When a Nb substitutional in Pt [Fm3̄m] (3.7% Nb-doped) is calculated with WC, the D(E) averaged from about 0.4 eV below to about 0.4 eV above EF is 1.305 states/eV per atom.

We ran DFT-HSE06 on SrCd₂Ge₂ [I4/mmm] and found that its D(E) averaged from about 0.4 eV below to about 0.4 eV above EF is 0.300 states/eV per atom.

We ran DFT-HSE06 on a neutral vacancy on the Zn sublattice (site 2 of 2) in Ca₄Zn₃In [I4/mmm] (32-atom simulation cell) and found that its D(E) averaged from about 0.4 eV below to about 0.4 eV above EF is 0.557 states/eV per atom.

We ran DFT (LDA) on NiCo2Te4 [I41/amd] and found that its D(E) averaged from about 0.4 eV below to about 0.4 eV above EF is 0.484 states/eV per atom.

When a P dopant on a Se site (site 3 of 4) in Hf₃VS₄Se₄ [Pm] (12.5% P-doped) is calculated with r²SCAN+D3(BJ), the D(E) averaged from about 0.4 eV below to about 0.4 eV above EF is 0.203 states/eV per atom, the spin polarization ratio near the Fermi energy is 61.04 %, the total spin magnetic moment of the cell is 1.068 μ_B and the largest atomic spin magnetic moment is 0.909 μ_B.

When V2NbWTe8 [Pmm2] is calculated with rVV10, the D(E) averaged from about 0.4 eV below to about 0.4 eV above EF is 0.547 states/eV per atom, the spin polarization ratio near the Fermi energy is -5.80 % and the largest atomic spin magnetic moment is 1.032 μ_B.

When a neutral O interstitial in VMoIr6 [P-6m2] (24-atom cell) is calculated with DFT-PBEsol, the D(E) averaged from about 0.4 eV below to about 0.4 eV above EF is 0.530 states/eV per atom.

We ran DFT-r2SCAN on a Pb dopant on a Ta site in Ta₂Si [I4/mcm] (on 1 of 16 sublattice sites) and found that its D(E) averaged from about 0.4 eV below to about 0.4 eV above EF is 0.533 states/eV per atom.

When ordered Ga₀.₈Al₀.₂Sb [F222] is calculated with DFT-HSE06, the D(E) averaged from about 0.4 eV below to about 0.4 eV above EF is 0.341 states/eV per atom.

When a Pb dopant on a Ga site in Sr₅Ga₂Al₃Sn [P6̄m2] (on 1 of 6 sublattice sites) is calculated with r²SCAN+SOC, the D(E) averaged from about 0.4 eV below to about 0.4 eV above EF is 0.309 states/eV per atom.

We ran r²SCAN+rVV10+SOC on a Pb dopant on a Sb site (next to 1 Au, 2 Pd and 1 Sb) in Pd₃AuSb₈ [R3̄] (on 1 of 16 sublattice sites) and found that its D(E) averaged from about 0.4 eV below to about 0.4 eV above EF is 0.331 states/eV per atom.

We ran SOGGA on a Mn dopant on a Cr site in CrWN₂ [Cm] (on 1 of 8 sublattice sites) and found that its D(E) averaged from about 0.4 eV below to about 0.4 eV above EF is 0.443 states/eV per atom, its spin polarization ratio near the Fermi energy is -5.20 %, its total spin magnetic moment of the cell is 0.684 μ_B and its largest atomic spin magnetic moment is 3.292 μ_B.

We ran DFT-PBEsol on IrSn [Cmcm] and found that its D(E) averaged from about 0.4 eV below to about 0.4 eV above EF is 0.433 states/eV per atom.

When neutral vanadium on the In site in V₆MnIn [Pm3̄] (32-atom simulation cell) is calculated with DFT-HSE06, the D(E) averaged from about 0.4 eV below to about 0.4 eV above EF is 0.667 states/eV per atom.

We ran SOGGA11 on a Mo dopant on a Sc site (8-fold site) in Sc₅Ge₃ [P6₃/mcm] (on 1 of 20 sublattice sites) and found that its D(E) averaged from about 0.4 eV below to about 0.4 eV above EF is 0.676 states/eV per atom.

When Ti₂NbB₄ [Immm] is calculated with optB88-vdW, the D(E) averaged from about 0.4 eV below to about 0.4 eV above EF is 0.330 states/eV per atom.

When Ba4Zn3Ge [Pmm2] is calculated with DFT-r2SCAN, the D(E) averaged from about 0.4 eV below to about 0.4 eV above EF is 0.852 states/eV per atom.

When TiNbW₄N₆ [Pmm2] is calculated with DFT-HSE06, the D(E) averaged from about 0.4 eV below to about 0.4 eV above EF is 0.349 states/eV per atom.

We ran rev-vdW-DF2 on a Nb dopant on a Sc site in Sc₄Rh₇Ge₆ [Im3̄m] (on 1 of 8 sublattice sites) and found that its D(E) averaged from about 0.4 eV below to about 0.4 eV above EF is 0.458 states/eV per atom.

When an Al dopant on a Si site in ordered TaNiGe₀.₅Si₀.₅ [Pmc2₁] (on 1 of 4 sublattice sites) is calculated with DFT-r2SCAN, the D(E) averaged from about 0.4 eV below to about 0.4 eV above EF is 0.557 states/eV per atom.

We ran DFT-PBEsol on Ba substituting for Ta in Ta [Im-3m] (1 in 32) and found that its D(E) averaged from about 0.4 eV below to about 0.4 eV above EF is 1.226 states/eV per atom.

We ran DFT-HSE06 on Ca₂Pd₉Sb₄ [P3̄m1] and found that its D(E) averaged from about 0.4 eV below to about 0.4 eV above EF is 0.371 states/eV per atom.

When Pb substituting for Zr in Y3Zr3TaN8 [R-3m] (1 in 12) is calculated with DFT-HSE06, the D(E) averaged from about 0.4 eV below to about 0.4 eV above EF is 0.149 states/eV per atom.

When Ca₂Au₃Ag [Fmmm] is calculated with vdW-DF, the D(E) averaged from about 0.4 eV below to about 0.4 eV above EF is 0.347 states/eV per atom.